Simulation summary

We ran PBE+D3(BJ) on a two-dimensional crystal of BiSb₃Se₂Te₄ (space group Cm, no. 8) (2 layers thick) and found that its conduction-band effective mass is 0.09 m_0.
When CrCl₃ (space group C2/m, no. 12) is calculated with rev-vdW-DF2, the conduction-band effective mass is 1.93 m_0.
When a two-dimensional crystal of CdSnS₂ (space group R3m, no. 160) (2 layers thick) is calculated with PBE+D3(BJ), the conduction-band effective mass is 0.47 m_0.
We ran PBE+D3 on CaCdI₄ (space group P2/m, no. 10) and found that its conduction-band effective mass is 0.60 m_0.
We ran PBE+D3(BJ) on HgZn₂Se₃ (space group Imm2, no. 44) and found that its conduction-band effective mass is 0.04 m_0.
We ran rev-vdW-DF2 on a two-dimensional crystal of SnGeS₄ (space group I4₁/a, no. 88) (3 layers thick) and found that its conduction-band effective mass is 0.22 m_0.
We ran DFT (r2SCAN) on Li₂SO (space group P6₃mc, no. 186) and found that its conduction-band effective mass is 0.59 m_0.
We ran PBE+D3(BJ) on W₂Se₃Te (space group C2/m, no. 12) (remark: doubtful) and found that its conduction-band effective mass is 0.50 m_0.
When a sheet of BiSbSe3 (space group C2/m) (1 layer) is calculated with PBE+D3(BJ), the conduction-band effective mass is 0.17 m_0.
We ran DFT (r2SCAN) on Na2SbNbO6 (space group Fm-3m) and found that its conduction-band effective mass is 0.35 m_0.
We ran r²SCAN+D3(BJ)-ATM on Al₂In₂GaP₅ (space group Pm, no. 6) and found that its conduction-band effective mass is 0.17 m_0.
We ran r²SCAN+D4 on H₅As₃O₁₀ (space group P1̄, no. 2) and found that its conduction-band effective mass is 0.55 m_0.
We ran DFT (LDA) on a two-dimensional crystal of Sb₂Se₃ (space group Pnma, no. 62) (3 layers thick) (remark: doubtful) and found that its conduction-band effective mass is 0.25 m_0.
We ran DFT (PBEsol) on Al₃GaH₁₂ (space group R3̄m, no. 166) and found that its conduction-band effective mass is 0.43 m_0.
We ran DFT (PBE) on Cu4OSe (space group P-43m) and found that its conduction-band effective mass is 0.51 m_0.
We ran WC on ScGaIn₂O₆ (space group R3, no. 146) and found that its conduction-band effective mass is 0.28 m_0.